[r2SCAN+rVV10 with HSE06 band edges] Pm-3m YZn(100) on R-3m NaHoS2(10-14) (remark: this method failed a lab check: a barrier's change between two metals on one substrate; 4f levels left out): electron barrier = 0.16 eV, hole barrier = 2.95 eV
[r2SCAN meta-GGA] Er₃Si₅/Si(111) interface, with Li segregation: interface energy = 0.40 J/m²
[r2SCAN+rVV10] film of TiAl(101) on LiF(001) (rock salt structure): spacing = 2.32 Å
[r2SCAN+rVV10] RuAl(110) on LaScO3(010) (orthorhombic perovskite structure): spacing = 1.52 Å
[r2SCAN+rVV10] film of Cd(0001) on BeAl₂O₄(100) (olivine structure): spacing = 2.07 Å
[r2SCAN with hybrid band edges] a-Lu₀.₈Sc₀.₂O₁.₅/GaN (remark: a learned potential made the glass; this method failed a lab check: barrier for electrons): electron barrier = 1.215 eV
[r2SCAN+rVV10] trigonal PtSe₂(0001) on a tetragonal InGaAs₂(100) [zincblende (110)] substrate (remark: this method failed a lab check: work of separation): work of separation = 0.29 J/m²
[r2SCAN+rVV10] antiferroelectric PbZrO₃(001) on a tetragonal ZnSnAs₂(100) substrate: work of separation = 1.06 J/m², shortest distance across = 1.99 Å, interface dipole = -0.39 eV
[r2SCAN with HSE06 band edges] Sb/In₂AsP(110) interface (remark: this method failed a lab check: a barrier's change between two contacts on one III–V crystal; this method failed a lab check: a barrier's change between two nitrides or other such compounds on Si or Ge): electron barrier = 0.07 eV, hole barrier = 0.68 eV
[r2SCAN+rVV10] I4/mcm Nb5Si3(110) on Cmce FeSi2(201) (remark: this method failed a lab check: work of separation): work of separation = 4.46 J/m²
[r2SCAN meta-GGA] Ni₃B/AlGaN₂(101̄0) interface: interface energy = 2.06 J/m²
[HSE06 + SOC] interface of InP with CdMgSe (Cd content 43.75%) on a (110) InP substrate (remark: this method failed a lab check: barrier for electrons): electron barrier from the first layer into the second = 0.257 eV
[HSE06 + SOC] In0.125Ga0.875As/In0.25Ga0.75As on GaAs(001): electron barrier from the first layer into the second = -0.092 eV, hole barrier from the first layer into the second = -0.048 eV, calculated first layer's gap = 1.089 eV, calculated second layer's gap = 0.950 eV
[r2SCAN+rVV10 with HSE06 band edges] Fm-3m ZrN(100) on P4/nmm AgLaOS(001) (remark: this method failed a lab check: a barrier's change between two metals on one substrate): electron barrier = 0.29 eV, hole barrier = 2.11 eV
[r2SCAN+rVV10 with HSE06 band edges] I-42d AgInSe2(103) on I-42d AgGaTe2(103), fit 3 (remark: not checked against measurements): valence offset (film less substrate) = -0.49 eV, conduction offset (film less substrate) = -0.67 eV
[r2SCAN+rVV10 with HSE06 band edges] tetragonal InGaSb₂(100) [zincblende (110)] on a cubic Cu₃VS₄(110) substrate: valence offset (film less substrate) = 1.10 eV, conduction offset (film less substrate) = -0.78 eV